Computed values

When BeS (F-43m) is measured, the band gap is 5.5 eV. GW (G0W0 from PBE) gives zincblende BeS a calculated electronic band gap of 4.49 eV.